Simulation summary

Formula  Space group  System  Theory  Remark  Result
Al2BiP  I-42d  -  r2SCAN+rVV10 and r2SCAN  signs depend on the cell's orientation  piezoelectric stress coefficient (e14) 0.11 C/m²; piezoelectric stress coefficient (e36) 0.13 C/m²
Y2Pt2O7  Fd-3m  holes  r2SCAN+SOC  The holes are so heavy that they may hop rather than move in bands, which the calculation assumes  highest power factor over relaxation time (300 K) 12 ×10¹⁰ W/(m K² s); highest power factor over relaxation time (600 K) 17 ×10¹⁰ W/(m K² s); highest power factor over relaxation time (900 K) 19 ×10¹⁰ W/(m K² s)
InVO(PO4)  P-1, triclinic  calculated at 300 K  r2SCAN+U  -  median free path (heat carriers) 52 nm; median speed (heat carriers) 3.2 km/s; median lifetime (heat carriers) 14 ps
Sc6WO12  R-3  at 300 K  r²SCAN  -  median free path (heat carriers) 54 nm; median speed (heat carriers) 3.9 km/s; median lifetime (heat carriers) 11 ps
Ba3Ta2MoO9  P-3m1, trigonal  calculated at 600 K  r2SCAN+U  metallic, and in good metals electrons carry most of the heat; the lattice part leaves out scattering by electrons, so may be too high  lattice thermal conductivity 4.2 W/(m K); isotopically pure lattice thermal conductivity 4.2 W/(m K); lattice thermal conductivity in 100 nm grains 3.3 W/(m K); lattice thermal diffusivity 1.5 mm²/s; isochoric heat capacity 2.82 MJ/(m³ K); heat capacity weighted anharmonic linewidth percent of frequency 2.9
rock salt lead(II) telluride  -  -  r2SCAN+rVV10  -  rms displacement along one axis at 298 K (Pb) 0.141 Å; rms displacement along one axis at 298 K (Te) 0.112 Å
BaAuTeF  P4/nmm  holes  HSE06+SOC  -  Seebeck coefficient at 900 K (doping 1e+18 per cm³) 616 μV/K; Seebeck coefficient at 900 K (doping 1e+19 per cm³) 419 μV/K; Seebeck coefficient at 900 K (doping 1e+20 per cm³) 229 μV/K; Seebeck coefficient at 900 K (doping 1e+21 per cm³) 89 μV/K
Sb2S3  P21/m  electrons  HSE06+SOC  -  highest power factor over relaxation time (300 K) 13 ×10¹⁰ W/(m K² s); highest power factor over relaxation time (600 K) 30 ×10¹⁰ W/(m K² s); highest power factor over relaxation time (900 K) 46 ×10¹⁰ W/(m K² s)